At the hybrid DFT (HSE06) level, the (100) surface of SrScIn (space group P4/nmm) (9.8 Å film) shows an IP of 3.27 eV.
According to HISS, N-site H (H_N) in V3PtN (space group Pm-3m, #221) (substitution level 1/7) (remark: doubtful: the cells may differ in a second way, such as a distortion that only some of them made, so their differences needn't come from the stated change) has an average DOS within approximately ±0.4 eV of the Fermi level of 0.384 states/eV per atom.
At the DFT (r2SCAN) level, a (11-20)-oriented AuSn2Sb surface (space group R-3m, #166) (4.2 Å slab) shows an E_vac − EF of 4.63 eV.
At the hybrid DFT (HSE06) level, a (11-20)-oriented Ba2AgSi surface (space group R3m, #160) (4.6 Å slab) (remark: doubtful: it includes the strain energy of another functional's geometry) shows a surface formation energy of 0.50 J m⁻².